Computed values

With r2SCAN+rVV10, we obtain for KTiO₁₀N₃ [P2₁] (remark: without LO-TO splitting) a highest zone-center phonon of 1609 cm⁻¹.

Calculations on ReCsO₄ [R3] with PBE0 (remark: without LO-TO splitting) yield a highest zone-center phonon of 1035 cm⁻¹.

With HSEsol, we obtain for Mo₂Ta₂O₁₁ [P-1] (remark: without LO-TO splitting) a highest zone-center phonon of 1094 cm⁻¹.

With B3LYP, we obtain for Ti₇AlNaO₁₆ [Pmm2] (remark: without LO-TO splitting) a highest zone-center phonon of 829 cm⁻¹.

Calculations on Ca₄SbBr₅ [I4₁/amd] with r2SCAN+rVV10 (remark: without LO-TO splitting) yield a highest zone-center phonon of 250 cm⁻¹.

Calculations on MgAu2O4 [I41/a] with B3LYP (remark: without LO-TO splitting) yield a highest zone-center phonon of 633 cm⁻¹.

Calculations on HoSnF7 [P21] with r2SCAN0 (remark: without LO-TO splitting) yield a highest zone-center phonon of 667 cm⁻¹.

With DFT-r2SCAN, we obtain for Cs₂ScH₂P₂O₆F [P-3m1] (remark: without LO-TO splitting) a highest zone-center phonon of 2344 cm⁻¹.

With DFT-HSE06, we obtain for Ta₂AgNaN₄ [P-3m1] (remark: without LO-TO splitting) a highest zone-center phonon of 744 cm⁻¹.

Calculations on SnGe₃Se₄ [R3] with B3LYP (remark: without LO-TO splitting) yield a highest zone-center phonon of 201 cm⁻¹.

Calculations on V₅Nb₃O₂₀ [P4] with DFT-r2SCAN (remark: without LO-TO splitting) yield a highest zone-center phonon of 1031 cm⁻¹.

Calculations on Mo₂V₂O₁₁ [P1] with r2SCANh (remark: without LO-TO splitting) yield a highest zone-center phonon of 1100 cm⁻¹.

With DFT-r2SCAN, we obtain for WBaO₃F₂ [Pm] (remark: without LO-TO splitting) a highest zone-center phonon of 965 cm⁻¹.

Calculations on GeBO₃ [P2₁/c] with DFT-HSE06 (remark: without LO-TO splitting) yield a highest zone-center phonon of 1435 cm⁻¹.

With r2SCAN+U, we obtain for V₃FeO₈ [Amm2] (remark: without LO-TO splitting) a highest zone-center phonon of 857 cm⁻¹.

With r2SCAN+rVV10, we obtain for K3TaSeS3 [R3c] (remark: without LO-TO splitting) a highest zone-center phonon of 436 cm⁻¹.